Computed values

| Compound | Space group | System | Method | ΔH_sol(Cu) [eV] | Solution energy of Cu at the solubility limit [eV] | Relaxation volume of the Cu solute [Å^3] | Heat of solution at saturation minus that from the element [eV] |
|---|---|---|---|---|---|---|---|
| MnFe4Co6Si | Immm | dilute Cu solute | r2SCAN meta-GGA | 0.61 | 0.61 | -1.3 | 0.00 |
| OsReB₃ | Pnnm, No. 58 | dilute Cu impurity | r2SCAN meta-GGA | 2.32 | 2.32 | -1.3 | 0.00 |
| Ir₂Rh | P6₃/mmc, No. 194 | dilute Cu impurity | r2SCAN meta-GGA | 0.27 | 0.27 | -1.4 | 0.00 |
| TaTiC | P1̄, No. 2 | dilute Cu impurity | r2SCAN meta-GGA | 2.55 | 2.73 | 7.5 | 0.18 |
| W₂TaTiZrC₅ | P3m1, No. 156 | dilute Cu impurity | r2SCAN meta-GGA | 2.33 | 2.33 | -1.2 | 0.00 |
| Zr₄Ge₃ | I4̄3d, No. 220 | dilute Cu impurity | r2SCAN meta-GGA | 0.79 | 0.87 | -1.4 | 0.07 |
| WRe4C3 | P-6m2 | dilute Cu solute | r2SCAN meta-GGA | 2.71 | 2.71 | -0.9 | 0.00 |
| Hf2Zr3N4 | P-3m1 | dilute Cu solute | r2SCAN meta-GGA | 1.87 | 2.32 | 10.2 | 0.45 |
| Ti5C4N | I4/m | dilute Cu solute | r2SCAN meta-GGA | 2.56 | 2.56 | 11.0 | 0.00 |
| MoCoB | Pnma | dilute Cu solute | r2SCAN meta-GGA | 0.89 | 0.89 | 1.5 | 0.00 |
| Re₂Mo₃C | P4₁32, No. 213 | dilute Cu impurity | r2SCAN meta-GGA | 0.21 | 0.21 | -3.3 | 0.00 |
| Co₄Fe₅Ge | Cmmm, No. 65 | dilute Cu impurity | r2SCAN meta-GGA | 0.71 | 0.71 | 1.6 | 0.00 |
| Co3Ge | Cmcm | dilute Cu solute | r2SCAN meta-GGA | 0.26 | 0.26 | 1.1 | 0.00 |
| Co₂MoWB₂ | Pmn2₁, No. 31 | dilute Cu impurity | r2SCAN meta-GGA | 0.99 | 0.99 | 1.4 | 0.00 |
| TaWCN | Pmm2 | dilute Cu solute | r2SCAN meta-GGA | 2.30 | 2.30 | -2.0 | 0.00 |
| V₃Ta₂Si | P6₃/mmc, No. 194 | dilute Cu impurity | r2SCAN meta-GGA | 0.01 | 0.05 | -0.7 | 0.04 |
| TiW8 | I4/mmm | dilute Cu solute | r2SCAN meta-GGA | 1.78 | 1.80 | -2.3 | 0.02 |
| W3Co2C | P4132 | dilute Cu solute | r2SCAN meta-GGA | -0.05 | -0.05 | 1.0 | 0.00 |
| AlZr₂N MAX phase | - | dilute Cu impurity | r2SCAN meta-GGA | 0.70 | 1.17 | -1.4 | 0.46 |
| Ta₄Hf₂C₅ | R3̄m, No. 166 | dilute Cu impurity | r2SCAN meta-GGA | 2.08 | 2.08 | 9.0 | 0.00 |
| FeB₂ | Pmmn, No. 59 | dilute Cu impurity | r2SCAN meta-GGA | 2.18 | 2.18 | 2.9 | 0.00 |
| TaTiCN | P6₃mc, No. 186 | dilute Cu impurity | r2SCAN meta-GGA | 2.62 | 2.62 | 1.1 | 0.00 |
| Ti₅CN₄ | I4/m, No. 87 | dilute Cu impurity | r2SCAN meta-GGA | 2.56 | 2.56 | 0.9 | 0.00 |
| TiNbB2 | Cmcm | dilute Cu solute | r2SCAN meta-GGA | 2.32 | 2.42 | -3.5 | 0.10 |